DFT results

Compound & Symmetry & Theory & Absorption cross section per unit volume of a small sphere in water from 400 to 700 nm [μm²/μm³] & Absorption cross section per unit volume of a small sphere in water from 700 to 1350 nm [μm²/μm³] \\
\hline
InTi3Se6 & P-3m1 & r²SCAN+rVV10 & 15 & 6.2 \\
GaRhSn$_3$ & C2/m & DFT (r2SCAN) & 9.7 & 3.4 \\
Ba$_2$Rh$_3$Sn & R$\bar{3}$m & DFT (r2SCAN) & 19 & 5.0 \\
AuTa$_8$ & I4/mmm & DFT (r2SCAN) & 15 & 4.1 \\
Sc$_2$SrZn$_9$ & R$\bar{3}$m & DFT (r2SCAN) & 19 & 4.9 \\
GaIr$_2$Zr$_2$ & C2/c & DFT (r2SCAN) & 12 & 4.9 \\
Zr6AuBi & Pm-3 & DFT (r2SCAN) & 18 & 2.9 \\
Cu3Au8Al2 & C2/m & DFT (r2SCAN) & 20 & 3.6 \\
Nb2CoSi2 & Immm & DFT (r2SCAN) & 13 & 4.7 \\
Ca$_2$Ga$_4$IrNi$_3$ & P$\bar{4}$m2 & DFT (r2SCAN) & 23 & 4.4 \\
La3Ni4P4O2 & I4/mmm & DFT (r2SCAN) & 23 & 9.9 \\
Zr & Fm$\bar{3}$m & DFT (r2SCAN) & 15 & 4.8 \\
Y3CuAu2 & P-3m1 & DFT (r2SCAN) & 30 & 6.4 \\
Ag$_3$Pd & Pmmn & DFT (r2SCAN) & 28 & 5.2 \\
Ni$_3$RhTi$_4$ & R$\bar{3}$m & DFT (r2SCAN) & 11 & 6.9 \\
MgNY$_3$ & Pmmm & DFT (r2SCAN) & 27 & 8.1 \\
AlMg$_2$Pt$_2$ & C2/c & DFT (r2SCAN) & 21 & 5.5 \\
Al$_4$IrRh$_3$ & Pmmm & DFT (r2SCAN) & 17 & 7.1 \\
AgCa$_2$In$_5$ & I4/mmm & DFT (r2SCAN) & 12 & 2.2 \\
MgPd15In4 & P4/mmm & DFT (r2SCAN) & 17 & 5.2 \\
In$_2$Mg$_6$Pt & P$\bar{6}$2m & DFT (r2SCAN) & 11 & 3.0 \\
La$_3$ScSe$_8$Sr$_3$ & R$\bar{3}$m & r²SCAN+rVV10 & 2.8 & 13 \\
Ca2PdAu3Al4 & P-4m2 & DFT (r2SCAN) & 26 & 3.7 \\
S$_5$Y$_6$ & C2/m & DFT (r2SCAN) & 46 & 5.0 \\